compound & case & method & remark & size of the largest atomic moment that opposes the main one (in its PAW sphere) [μB] & size of the largest atomic moment (in its PAW sphere) [μB] & calculated gap between the filled and empty levels at Γ (in a periodic sheet of 77 atoms) [eV] \\
\hline
one Ar atom on free-standing monolayer 1H-MoS2 with a vacancy of one Mo and three of its S neighbours (cut from the upper face) & transition-state structure for through-plane transport & HSE06-D3(BJ) on r2SCAN+rVV10 geometries & the defect has reconstructed, with an atom moved to another site & 0.74 & 0.74 & 1.29 \\